First-principles data

compound & symmetry & method & electron effective mass m* [m_e] \\
\hline
Na$_{2}$InAlS$_{4}$ & I$\bar{4}$, tetragonal & PBEsol & 0.30 \\